First-principles data

Q: What does r²SCAN give for an O atom (bonded to 1 Ga and 3 Zn; 3.45 Å from the defect) at interstitial H (charge +1; as a hydroxyl; nearest metals Ga at 2.5 Å, Zn at 2.5 Å, Zn at 2.5 Å, Zn at 2.6 Å and Ga at 3.0 Å) in InGaZnO4 (amorphous) (remark: not checked against measurements; a learned potential made the glass; without the cell's charged background, about 0.2 eV higher per unit of positive charge; with the core hole its sign may differ)?
A: The O 1s binding energy shift in the initial-state approximation, relative to the O mean in the pristine film is 0.20 eV and the O 1s binding energy shift in the initial-state approximation, relative to the same atom without the defect is 0.14 eV.